Calculated properties

formula	symmetry	method	electronic permittivity by r2SCAN
Be3LiNaO4	P-1, triclinic	r²SCAN	2.76
LiSrGaN2	P21/c	r²SCAN	5.60
MgYLiBN3	P3m1, trigonal	r²SCAN	4.66
SrPb2TeSe2	P-3m1	r²SCAN	10.39